Computed values

With r²SCAN, we obtain for Sn2Ge (Pnma) an E_f of 0.03 eV atom⁻¹.